First-principles data

compound	space group	system	method	remark	result
hexagonal Sr3SbBO3	P63/mmc, No. 194	-	DD-r2SCANH with spin-orbit coupling	-	excess of the least direct gap over the band gap by DD-r2SCANH 0.14 eV
orthorhombic K3Hg8In3(100) slab	Immm, No. 71	-	r2SCAN+rVV10	-	work function 3.37 eV
orthorhombic Ca24Mg7SnO32	Fmmm, No. 69	-	r2SCAN meta-GGA	-	volume 12.9 Å³/atom
hexagonal Zr3Ti2Ga3	P63/mcm, No. 193	-	r2SCAN meta-GGA	-	formation energy -0.59 eV/atom
tetragonal Rh2MnSb	-	-	r2SCAN meta-GGA	-	bulk modulus 183 GPa
monoclinic SrCa7Sn4Se16	C2/m, No. 12	-	HSEsol	-	magnetic moment 0.00 μB/atom
cubic Y16Zn7PdS32	P-43m, No. 215	-	r2SCANh	-	density 3.78 g/cm³; energy above competing phases 89 meV/atom
Fe13Zn3	Pm-3m	-	r2SCAN meta-GGA	-	magnetic moment 2.10 μB/atom
monoclinic Cu2TiTe3	C2/m, No. 12	-	r2SCAN meta-GGA	-	density 6.51 g/cm³; energy above competing phases -19 meV/atom; cohesive energy 3.70 eV/atom; states at Fermi level 0.03 per eV per atom
hexagonal ZrZn3	P63/mmc, No. 194	-	DFT-LDA	-	volume 15.1 Å³/atom
Sm4CoAl	F-43m	-	r2SCAN meta-GGA	4f moments left out; the magnetic order is undecided	largest atomic moment 0.40 μB; magnetisation 0.00 T; size of the spin polarisation at Fermi level 0.00 %; lead of parallel spins over the best other order -1 meV per magnetic atom
monoclinic Zr2Mo2C3	C2/m, No. 12	Ag as a dilute alloying solute	r2SCAN meta-GGA	-	heat of solution of Ag 2.94 eV; heat of solution of Ag at saturation 2.94 eV; change of volume by one atom of Ag 3.9 Å³
orthorhombic BaW2O6	Cmcm, No. 63	-	HSE06 hybrid DFT	-	density 7.95 g/cm³; energy above competing phases 80 meV/atom
rhombohedral Li2TcCl6	R-3, No. 148	-	HSE06 hybrid DFT	-	theoretical band gap 3.19 eV
orthorhombic Sm2Cu5Al5	Pmmm, No. 47	-	r2SCAN meta-GGA	-	volume 16.4 Å³/atom
orthorhombic Sm11Mg9Ni4(010) slab	Cmmm, No. 65	-	RPBE	-	adsorption energy of H by RPBE -0.59 eV; adsorption energy of S by RPBE -3.57 eV; adsorption energy of H less that of S by RPBE 2.98 eV
monoclinic NdSiS3	P21/c, No. 14	-	the study of doping limits (r2SCAN, against HSE06's band edges)	-	n-type doping limit below the conduction-band bottom 0.74 eV
orthorhombic SrLaAgS3	Pnma, No. 62	-	r2SCAN meta-GGA	-	theoretical least direct gap 2.54 eV
AlMo2O6	P42/mnm	-	HSE06 hybrid DFT	-	largest atomic moment 0.42 μB; magnetisation 0.00 T; lead of parallel spins over the best other order -22.1 meV per magnetic atom
triclinic BiZrO4	P-1, No. 2	-	r2SCAN meta-GGA	-	magnetic moment 0.00 μB/atom
monoclinic Ir2SbO6	C2/m, No. 12	-	r2SCAN+rVV10	-	density 10.29 g/cm³; energy above competing phases 166 meV/atom; cohesive energy 4.91 eV/atom
rhombohedral Hf4CN3	R-3m, No. 166	sulfur at an interstitial site	r2SCAN meta-GGA	with one N atom pushed out of its site	volume that one added S atom takes up 23.7 Å³
tetragonal Ce2Ni2Rh4B	I4/mmm, No. 139	-	r2SCAN meta-GGA	-	formation energy -0.71 eV/atom
tetragonal CaYAlO4	I4mm, No. 107	-	HSE06 hybrid DFT	-	theoretical band gap 5.13 eV